Computed values

When Al2 Cu4 Hf1 Sr1 (space group P-6m2) (in the CaHfCu<sub>4</sub>Al<sub>2</sub> lattice) is calculated with DFT (PBEsol), the density of states within about 0.2 eV of the Fermi level is 0.475 states/eV per atom.
We ran r2SCAN meta-GGA on Au2 Si5 Sr2 Zn1 (space group Amm2) (-0.5% uniaxial strain parallel to [100]) and found that its volume is 19.7 Å³/atom.
We ran DFT-LDA on Ba1 Ca1 Mo4 O8 (space group Amm2) and found that its density of states within about 0.4 eV of the Fermi level is 0.325 states/eV per atom.
When As1 P2 Pb2 Sb1 Zn2 (space group C2) is calculated with r2SCAN+rVV10, the formation energy is -0.03 eV/atom.
When Bi2 In2 O7 Sr1 (space group R32) is calculated with DD-r2SCANH, the calculated band gap is 5.31 eV.
We ran r2SCANh on Pb8 S3 Se1 Te4 (space group R-3m) and found that its calculated smallest direct gap is 1.234 eV.
When F6 Fr1 Pt1 (space group R-3m) (biaxially strained by +2% in the (0001) plane, cell otherwise fixed) is calculated with HSE06 hybrid DFT (remark: without LO-TO splitting), the highest zone-center phonon is 647 cm-1.
We ran DFT (PBEsol) on Pd3 Si8 Ti1 (space group Pm-3m) (in the NiPd<sub>3</sub>Si<sub>8</sub> lattice) (remark: without LO-TO splitting) and found that its highest zone-center phonon is 432 cm-1.
In the lab, unstrained Cu2O (Pn-3m) shows a band gap of 2.1 eV (298 K). When Cu2O (space group Pn-3m) (+3% biaxial strain in the (111) plane, other dimensions held) is calculated with RS-DDH, the calculated band gap is 1.49 eV.
We ran DFT (PBEsol) on C1 Sc1 Y1 (space group P2/m) and found that its lowest optical phonon at the zone centre (negative if imaginary) is 129.5 cm⁻¹.
When Pr2Fe3CuB4 (space group C222) is calculated with PET-OMat-S (machine-learned potential), the formation energy is -0.29 eV/atom.
We ran r2SCAN+rVV10 on Se1 Sn2 Te4 Zn3 (space group R-3m) and found that its lowest optical phonon at the zone centre (negative if imaginary) is 26.03 cm⁻¹.
When Al1 Ga1 Pt1 Ru1 (space group F-43m) is calculated with DFT-LDA, the calculated band gap is 0.00 eV.
When Pd3PtSi8 (space group Pm-3m) is calculated with DFT (PBEsol), the density of states within about 0.4 eV of the Fermi level is 0.316 states/eV per atom.
When L10 AuCu (space group P4/mmm) is calculated with DFT (PBEsol), the lowest optical phonon at the zone centre (negative if imaginary) is 145.8 cm⁻¹.
We ran HSE06 hybrid DFT on Ga2 Ge1 K2 O6 (space group C2/m) (P = 9 GPa) and found that its calculated band gap is 5.71 eV.
When Ag1 Ni3 Ru2 (space group P4/mmm) is calculated with DFT-LDA, the density of states within about 0.2 eV of the Fermi level is 1.303 states/eV per atom.
When Ge1 N4 Si1 Sn1 (space group Imma) is calculated with MS0, the calculated smallest direct gap is 1.414 eV.
When Ti2Pt2PbSi (space group P-4m2) is calculated with HSE06 hybrid DFT, the calculated band gap is 1.28 eV.
We ran r2SCAN+rVV10 on tetragonal copper nitroprusside (FeCuC<sub>5</sub>N<sub>6</sub>O) (+1.2% biaxial strain parallel to (001)) and found that its magnetic moment is 0.07 μB/atom.
We ran r2SCAN meta-GGA on Ag2 Hg1 S1 Se3 Sn1 (space group Cm) and found that its volume is 27.2 Å³/atom.
When V3Cu2 (space group I4/mmm) is calculated with r2SCAN meta-GGA, the density of states within about 0.4 eV of the Fermi level is 0.722 states/eV per atom and the highest zone-centre vibration of the computed cell is 317.5 cm⁻¹.
We ran r2SCAN meta-GGA on Ag1 Ba1 Ge3 (space group Fmm2) and found that its volume is 23.0 Å³/atom.
When In4 Lu1 S8 Sc1 (space group C2/m) is calculated with r2SCAN+SOC, the volume is 23.9 Å³/atom.
We ran DFT (PBEsol) on Co1 Cu1 Pt2 (space group C2/m) and found that its density of states within about 0.4 eV of the Fermi level is 0.891 states/eV per atom, its spin polarisation near the Fermi level is -53.04 % and its largest spin moment on one atom is 1.891 μB.
When Rb2HgBi (space group Cmcm) is calculated with DFT (PBEsol), the formation energy is -0.26 eV/atom.
We ran HSEsol on Bi1 In2 Ni4 Sb1 Ti4 (space group I-4) (biaxially strained by -1.5% in the (001) plane, cell otherwise fixed) (remark: without LO-TO splitting) and found that its highest zone-center phonon is 293 cm-1.
When S2 Se4 Ti1 Zr2 (space group P3m1) is calculated with rVV10, the formation energy is -1.34 eV/atom.
When ordered BeBr<sub>1.5</sub>I<sub>0.5</sub> (space group Cm) is calculated with PET-MAD-S 1.6+D3(BJ) (machine-learned potential), the shear modulus (Hill average) is 6.47 GPa, the Young's modulus (Hill average) is 16.09 GPa and the Poisson's ratio (Hill average) is 0.243.
When B1 S3 Y1 (space group C2/m) is calculated with evGW0@r2SCAN, the calculated smallest direct gap is 3.096 eV.
When Ca5 Sr1 Te6 (space group C2/m) is calculated with DFT (PBEsol), the lowest optical phonon at the zone centre (negative if imaginary) is 66.79 cm⁻¹, the mean electronic relative permittivity is 6.755, the mean lattice thermal conductivity at 300 K is 6.178 W/(m K), the mean lattice thermal conductivity at 300 K with a single isotope of each element is 6.328 W/(m K) and the long-wavelength refractive index (mean over directions) is 2.599.
When PtCu (space group P63/mmc) is calculated with r2SCAN meta-GGA, the volume is 13.6 Å³/atom.